Computed values

ScNi2Ga (Cmcm) by DFT (PBEsol) → average DOS within approximately ±0.2 eV of the Fermi level 0.568 states/eV per atom
FeCo2Zn (Fm-3m, No. 225) by WC → average DOS within approximately ±0.2 eV of the Fermi level 0.765 states/eV per atom, ⟨v_F⟩ 2.578 10⁵ m/s, spin polarization around the Fermi energy -49.38 %, largest local spin magnetic moment μ_spin 2.675 μ_B
PtNi3Ge4 (Pm, No. 6) by BLYP → average DOS within approximately ±0.2 eV of the Fermi level 0.415 states/eV per atom
CdNi2Al (P4/mmm, No. 123) by WC → average DOS within approximately ±0.2 eV of the Fermi level 0.542 states/eV per atom, ⟨v_F⟩ 5.220 10⁵ m/s
Mn4GaSn (Cmmm, No. 65) by MGGAC → average DOS within approximately ±0.2 eV of the Fermi level 0.888 states/eV per atom
MgSc2Co (P4/mmm, No. 123) by r2SCAN+SOC → average DOS within approximately ±0.2 eV of the Fermi level 0.348 states/eV per atom, largest local spin magnetic moment μ_spin 1.441 μ_B, magnitude of the largest atomic orbital magnetic moment 0.044 μ_B
NiCu (P3m1, No. 156), at p = 4 GPa by DFT (PBEsol) → average DOS within approximately ±0.2 eV of the Fermi level 1.130 states/eV per atom, ⟨v_F⟩ 2.522 10⁵ m/s, spin polarization around the Fermi energy -60.13 %, largest local spin magnetic moment μ_spin 0.411 μ_B
Mn3Si (Fm-3m), +1% biaxial strain in the (001) plane by DFT-LDA → average DOS within approximately ±0.2 eV of the Fermi level 1.222 states/eV per atom, ⟨v_F⟩ 1.720 10⁵ m/s, spin polarization around the Fermi energy 45.94 %, largest local spin magnetic moment μ_spin 1.622 μ_B, magneto-crystalline anisotropy energy per atom (positive values indicate an easy axis) -0.003 meV/atom, MAE density (easy axis if positive) -0.042 MJ/m³ [expt.: unstrained Mn3Si (DO3, Fm-3m): ordered moment 0.19 μB (for Mn, A,C site)]